First-principles data

DFT-LDA gives ordered ZnS0.125Se0.5Te0.375 (P3m1) (remark: doubtful: the gap is so narrow that the bands may be inverted) an electron effective mass of 0.07 m_e.